DFT (r2SCAN) gives beryllium telluride (BeTe) in F-43m (in tension along [110], other stresses relaxed) a transverse strain perpendicular to the loading direction and to [001] at 15% tensile strain of -0.2 %, a transverse strain perpendicular to the loading direction and to [001] at 17.5% tensile strain of -0.2 %, a transverse strain perpendicular to the loading direction and to [001] at 20% tensile strain of -0.2 %, a transverse strain perpendicular to the loading direction and to [001] at 22.5% tensile strain of -0.2 %, a transverse strain perpendicular to the loading direction and to [001] at 25% tensile strain of -0.2 % and a transverse strain perpendicular to the loading direction and to [001] at 27.5% tensile strain of -0.2 %.

DFT (r2SCAN) gives a Ga atom (bonded to 4 O; 3.80 Å from the defect) at an O vacancy holding one H (charge +1; as H on metal; the missing O was bonded to 2 In and 2 Ga; nearest metals Ga at 1.9 Å, In at 2.3 Å, Ga at 2.4 Å, In at 2.5 Å and Ga at 3.4 Å) in amorphous In-Ga oxide (In:Ga = 3:1) (remark: not checked against measurements; a learned potential made the glass; the structure isn't a minimum in HSE06; includes a lasting rearrangement of the glass; without the cell's charged background, about 0.2 eV higher per unit of positive charge; with the core hole its sign may differ) a Ga 1s binding energy shift in the initial-state approximation, relative to the Ga mean in the pristine film of -0.28 eV and a Ga 1s binding energy shift without final-state effects, relative to the same atom in the absence of the defect of 0.02 eV.

rev-vdW-DF2 predicts that the band of the symmetric C-H stretch of CH3 bonded to N (one mode per cell) at the reacting site after the step SiMe3(NMe2) → SiMe3* + NMe2* on clean h-La2O3(0001) surface (1.2 nm² cell) (remark: the product may have lower forms) has an average length of the bonds undergoing the stretching vibration of 1.113 Å.

RPBE on r2SCAN geometries gives dissolved La in ZrN in Fm-3m (rich limits set by the pure elements or spontaneous vacancies, ignoring other compounds) (remark: the same calculation in r2SCAN missed its lab check) an equilibrium activation energy for diffusion by the Zr vacancy mechanism, relative to its most stable site (Zr-rich limit) of 5.83 eV and a Q (V_Zr mechanism, equilibrium, N-rich, from the most stable site) of 3.86 eV.

DD-PBE0 on HSE06 geometries predicts that As on the Si site paired with vanadium on the Si site in 4H-silicon carbide (4H polytype, charge +1, spin 1/2, on the hexagonal site of Si and the quasi-cubic site of Si, about Cs symmetry, nucleus: V with 4 C at 1.94 to 2.02 Å, part of the defect and with the most spin) (remark: not checked against measurements) has a vanadium-51 quadrupolar coupling CQ of 6.90 MHz.

r2SCAN on HSE06 geometries predicts that vanadium on the Si site in sinoite (disilicon dinitride oxide) (charge -1, spin 1, about C1 symmetry, nucleus: Si with 1 O at 1.64 Å and 3 N at 1.67 to 1.74 Å, 3.0 Å from the atom with the most spin, mean of 2 alike) has a Voronoi spin population of the atom of 0.010 electrons.

r2SCAN+rVV10 predicts that the reaction Ga-O + H2 → Ga-H + H-O of one molecule with one Ga-O bond in amorphous phase of Ga2O3 (at one 1.79 Å bond picked for a low transition state, with the attacked Ga bonded to 4 O, and the leaving O to 2 Ga at an angle of 103° to the bond, at the transition state) (remark: a learned potential made the glass; other bonds change too; reducing the cations instead may be far more favourable) has a Bader effective charge of the Ga being attacked of 1.93 e, an AIM charge on the departing oxygen atom of -1.27 e, a net atomic charge of the molecule's attacking H from Bader analysis of -0.26 e and a Bader charge of the transferred hydrogen of 0.28 e.

HSE06 on r2SCAN geometries gives an O atom (neighbours Ga at 1.86 Å (which has 4 O), Ga at 1.99 Å (3 O), Ga at 2.15 Å (5 O), Ga at 2.20 Å (5 O); 3.99 Å from the defect) at an O vacancy holding one H (charge 0; as H on metal; the missing O was bonded to 2 Ga and 1 Zn; nearest metals Ga at 1.6 Å, Zn at 2.1 Å, Ga at 2.8 Å, Ga at 3.1 Å and Ga at 3.2 Å) in amorphous Ga-Zn oxide (Ga:Zn = 5:1) (remark: a learned potential made the glass; this form is never the stable one in HSE06) a local s spin magnetization inside the PAW sphere of 0.010 electrons and a l = 1 projected spin population in the atom's PAW augmentation sphere of 0.047 electrons.